Compound, Symmetry, Functional, Remark, Result
NaAlSiSe4, "I-4, #82", GGA-PBEsol, -, average volume per atom 26 Å³/atom
MnFePd2, "I4/mmm, #139", SevenNet-l3i5 (machine-learned potential), not the ground state, B0 164 GPa
ZnCdH4F8, "F222, #22", GGA-PBEsol, doubtful: two programs disagree under PBEsol, hole effective mass (harmonic mean over directions) 2.499 m₀
WPd2Pt, "I4/mmm, #139", GGA-PBEsol, -, average volume per atom 15 Å³/atom